Calculated properties

tin(II) selenide (Cmcm), uniaxially strained by -1% along [100]
functional: rVV10
remark: without LO-TO splitting
ω_max(Γ): 154 1/cm

V₃Al₃N₈ (P6̄)
functional: PET-OMat-S (machine-learned potential)
lowest optical-branch frequency at the BZ center (negative for an imaginary mode): 80.07 1/cm